crystal  case  functional  remark  result
H-terminated AlN(0001) apart from the reaction site  reaction OH* + H* → O* + H2(g) (elimination from an adsorbed fragment; the group's H leaves with the other site's H, and its O atom bonds to that site) at two neighbouring top atoms (Al-OH and Al-H), H on three top atoms in four, 1.00 nm² cell  transition-state theory on HSE06-D3(BJ)//r2SCAN+rVV10  not checked against measurements; the surface rearranged as it relaxed  log10 of the rate constant of crossing the barrier in s⁻¹ (from the start of the path, 1100 °C) 10.1; log10 of the rate constant of crossing the barrier in s⁻¹ (from the start of the path, 1350 °C) 10.5; log10 of the rate constant of crossing the barrier in s⁻¹ (from the start of the path, 1600 °C) 10.8
otherwise H-covered Si(110)  reaction Ga(CH3)2* + H* → GaCH3* + CH4(g) (elimination from an adsorbed fragment; the group's CH3 leaves with the other site's H) at two bonded surface atoms (Ge-Ga(CH3)2 and Ge-H), 1.25 nm² cell  transition-state theory on HSE06-D3(BJ)//r2SCAN+rVV10  not checked against measurements  log10 of the rate constant of crossing the barrier in s⁻¹ (400 °C) -1.0; log10 of the rate constant of crossing the barrier in s⁻¹ (600 °C) 2.2; log10 of the rate constant of crossing the barrier in s⁻¹ (800 °C) 4.2; log10 of the rate constant of crossing the barrier in s⁻¹ (1000 °C) 5.6
In-adatom-stabilized clean InN(0001)-(2×2) surface  reaction N2H4(g) → N2H3* + H* (dissociative adsorption; N2H3 goes to the In rest atom and H to the In adatom) at an adatom and the nearest rest atom (bare In and bare In), 1.30 nm² cell  transition-state theory on HSE06-D3(BJ)//r2SCAN+rVV10  r2SCAN+rVV10 missed its lab check on barriers; a structure isn't fully relaxed; its electronic state is in doubt; the surface has already gained unpaired spins  log10 of the rate constant of crossing the barrier in s⁻¹ (from the adsorbed state, 400 °C) 3.6; log10 of the rate constant of crossing the barrier in s⁻¹ (from the adsorbed state, 550 °C) 5.4; log10 of the rate constant of crossing the barrier in s⁻¹ (from the adsorbed state, 700 °C) 6.6
OH-terminated α-cristobalite SiO2(101), 4.9 single SiOH/nm²  reaction O-H* + BCl3 → O-BCl2* + HCl (first ligand exchange), 1.63 nm² cell  transition-state theory on r2SCAN+rVV10  this method missed its lab check on barriers; a lower path may exist; other bonds change too  log10 of the rate constant of crossing the barrier in s⁻¹ (from the adsorbed state, 300 °C) 9.2; log10 of the rate constant of crossing the barrier in s⁻¹ (from the adsorbed state, 400 °C) 9.7
hydroxylated bixbyite In2O3(111) (3.4 bridging OH nm⁻²)  reaction O-H* + InMe2(OiPr) → O-InMe(OiPr)* + CH4 (first ligand exchange), 1.78 nm² cell  transition-state theory on HSE06-D3(BJ)//r2SCAN+rVV10  r2SCAN+rVV10 missed its lab check on barriers  log10 of the rate constant of crossing the barrier in s⁻¹ (from the adsorbed state, 100 °C) -6.7; log10 of the rate constant of crossing the barrier in s⁻¹ (from the adsorbed state, 200 °C) -2.4; log10 of the rate constant of crossing the barrier in s⁻¹ (from the adsorbed state, 300 °C) 0.4; log10 of the rate constant of crossing the barrier in s⁻¹ (from the adsorbed state, 400 °C) 2.3
β-Si3N4(0001) with surface densities of 6.0 NH2/nm² and 6.0 NH/nm²  etch step (*N)2(*NH)Si(NH2) + HCl(g) + H2O(g) → (*N)2(*NH)SiCl + H2O(g) + NH3(g) (HCl replacing NH2, with H2O as the proton's relay), 1.50 nm² cell  transition-state theory on HSE06-D3(BJ)//r2SCAN+rVV10  r2SCAN+rVV10 missed its lab check on barriers; a higher saddle may lie on the way; the saddle covers only a later part of the step  log10 of the rate constant of crossing the barrier in s⁻¹ (from the adsorbed state, 25 °C) -23.2; log10 of the rate constant of crossing the barrier in s⁻¹ (from the adsorbed state, 250 °C) -7.3; log10 of the rate constant of crossing the barrier in s⁻¹ (from the adsorbed state, 600 °C) 1.2
clean Al0.25Ga0.75N(0001) with N adatoms  reaction 2 N (adatoms) → N2(g) (desorption of a group V dimer) at two adatoms in neighbouring hollows (bare N and bare N), not counting the cost of moving one adatom there from the 2×2 pattern, 1.04 nm² cell  transition-state theory on r2SCAN+rVV10  not checked against measurements; a higher saddle may lie on the way; a spin crossing wasn't calculated; its electronic state is in doubt; one random arrangement of the alloy  log10 of the rate constant of crossing the barrier in s⁻¹ (700 °C) 0.7; log10 of the rate constant of crossing the barrier in s⁻¹ (900 °C) 2.9; log10 of the rate constant of crossing the barrier in s⁻¹ (1100 °C) 4.5
hydroxylated α-Al2O3(0001) surface bearing 15.3 bridging OH per nm²  reaction O-H* + AlHMe2 → O-AlMe2* + H2 (first ligand exchange), 1.37 nm² cell  transition-state theory on RPBE//r2SCAN+rVV10  r2SCAN+rVV10 missed its lab check on barriers; a higher saddle may lie on the way; other bonds change too  log10 of the rate constant of crossing the barrier in s⁻¹ (from the adsorbed state, 100 °C) 8.0; log10 of the rate constant of crossing the barrier in s⁻¹ (from the adsorbed state, 200 °C) 9.0; log10 of the rate constant of crossing the barrier in s⁻¹ (from the adsorbed state, 300 °C) 9.7; log10 of the rate constant of crossing the barrier in s⁻¹ (from the adsorbed state, 400 °C) 10.1
hydrogen-terminated germanium (110) with one Ge-H bond per top-layer atom  etch step (*Ge)(*GeH)Ge(OH)2 + H2O(g) + NH3(g) → (*Ge)Ge(OH)3 + *GeH2 + NH3(g) (H2O breaking the Ge-Ge chain bond, with NH3 as the proton's relay; once the site has reacted with 1 H2O), 1.36 nm² cell  transition-state theory on HSE06-D3(BJ)//r2SCAN+rVV10 with a ωB97M-V cluster correction  r2SCAN+rVV10 missed its lab check on barriers  log10 of the rate constant of crossing the barrier in s⁻¹ (from the adsorbed state, 25 °C) -16.6; log10 of the rate constant of crossing the barrier in s⁻¹ (from the adsorbed state, 250 °C) -4.3; log10 of the rate constant of crossing the barrier in s⁻¹ (from the adsorbed state, 600 °C) 2.3
monoclinic ZrO2(-111) bearing 2.3 terminal OH, 2.3 bridging OH and 2.3 H2O per nm² (hydroxylated)  reaction O-H* + AlCl3 → O-AlCl2* + HCl (first ligand exchange), 1.33 nm² cell  transition-state theory on HSE06-D3(BJ)//r2SCAN+rVV10  r2SCAN+rVV10 missed its lab check on barriers; a higher saddle may lie on the way; other bonds change too; the products lie above the transition state  log10 of the rate constant of crossing the barrier in s⁻¹ (from the adsorbed state, 100 °C) -2.9; log10 of the rate constant of crossing the barrier in s⁻¹ (from the adsorbed state, 200 °C) 0.3; log10 of the rate constant of crossing the barrier in s⁻¹ (from the adsorbed state, 300 °C) 2.5; log10 of the rate constant of crossing the barrier in s⁻¹ (from the adsorbed state, 400 °C) 4.0
pristine rutile SnO2(110)  etch step *OH + *OH → *O + H2O(g) (H2O forming from OH and a neighbouring OH; once the site has reacted with 2 HF), 1.29 nm² cell  transition-state theory on rev-vdW-DF2//r2SCAN+rVV10  not checked against measurements; sensitive to the slab's thickness; the initial surface may have a lower form; the products lie above the transition state  log10 of the rate constant of crossing the barrier in s⁻¹ (25 °C) -21.0; log10 of the rate constant of crossing the barrier in s⁻¹ (250 °C) -6.2; log10 of the rate constant of crossing the barrier in s⁻¹ (600 °C) 1.7
NH-terminated TiN(111) with NH at every N site of the next layer  reaction N-H* + Zr(NMe2)4 → N-Zr(NMe2)3* + HNMe2 (first ligand exchange), 0.93 nm² cell  transition-state theory on rev-vdW-DF2//r2SCAN+rVV10  r2SCAN+rVV10 missed its lab check on barriers; a higher saddle may lie on the way; crowded by its periodic images  log10 of the rate constant of crossing the barrier in s⁻¹ (from the adsorbed state, 100 °C) 5.3; log10 of the rate constant of crossing the barrier in s⁻¹ (from the adsorbed state, 200 °C) 6.7; log10 of the rate constant of crossing the barrier in s⁻¹ (from the adsorbed state, 300 °C) 7.6; log10 of the rate constant of crossing the barrier in s⁻¹ (from the adsorbed state, 400 °C) 8.3
Si(100)-(2×1), with one Br on each dimer atom  etch step (*Si)2(*SiBr)SiBr + H2O(g) → (*Si)2SiBr(OH) + *SiHBr (H2O breaking the Si-Si dimer bond), 1.18 nm² cell  transition-state theory on r2SCAN+rVV10  this method missed its lab check on barriers  log10 of the rate constant of crossing the barrier in s⁻¹ (from the adsorbed state, 25 °C) -17.4; log10 of the rate constant of crossing the barrier in s⁻¹ (from the adsorbed state, 250 °C) -5.0; log10 of the rate constant of crossing the barrier in s⁻¹ (from the adsorbed state, 600 °C) 1.6
MgCl2(10-14) facet  ligand transfer Cl* + Hdmae → dmae* + HCl (dmae = 2-dimethylaminoethoxide), which hands dmae to a top Mg atom (originally bonded to 5 Cl), 1.56 nm² cell  transition-state theory on HSE06-D3(BJ)//r2SCAN+rVV10  r2SCAN+rVV10 missed its lab check on barriers; a lower path may exist  log10 of the rate constant of crossing the barrier in s⁻¹ (from the adsorbed state, 150 °C) -1.9; log10 of the rate constant of crossing the barrier in s⁻¹ (from the adsorbed state, 250 °C) 0.8; log10 of the rate constant of crossing the barrier in s⁻¹ (from the adsorbed state, 350 °C) 2.7
bare (001) face of GaAs with the β-type centered (4×4) reconstruction  reaction AsH2C(CH3)3(g) → AsHC(CH3)3* + H* (dissociative adsorption) at the two atoms of one dimer (bare As and bare As), the dimer is the middle one of its block, 1.28 nm² cell  transition-state theory on r2SCAN+rVV10  this method missed its lab check on barriers  log10 of the rate constant of crossing the barrier in s⁻¹ (from the adsorbed state, 400 °C) 0.6; log10 of the rate constant of crossing the barrier in s⁻¹ (from the adsorbed state, 550 °C) 2.8; log10 of the rate constant of crossing the barrier in s⁻¹ (from the adsorbed state, 700 °C) 4.3
amorphous Si2N2O with 1.7 NH2, 3.4 OH and 3.4 NH per nm²  etch step (*NH)2(*O)SiF + HF(g) + H2O(g) → (*NH)2SiF2 + *OH + H2O(g) (HF breaking the Si-O back bond, with H2O as the proton's relay), at the Si that starts bonded to F at 1.59, O at 1.64, N at 1.69 and N at 1.71 Å, whose 1.64 Å bond breaks, 1.18 nm² cell  transition-state theory on HSE06-D3(BJ)//r2SCAN+rVV10  r2SCAN+rVV10 missed its lab check on barriers; a lower path may exist; a proton is already shared or passed in the adsorbed state; its edge-sharing tetrahedra may be unusually reactive; one patch of a glass that a learned potential made; one site of one small amorphous model; the surface is metastable, as it has a lower form  log10 of the rate constant of crossing the barrier in s⁻¹ (from the adsorbed state, 25 °C) -28.8; log10 of the rate constant of crossing the barrier in s⁻¹ (from the adsorbed state, 250 °C) -11.2; log10 of the rate constant of crossing the barrier in s⁻¹ (from the adsorbed state, 600 °C) -1.9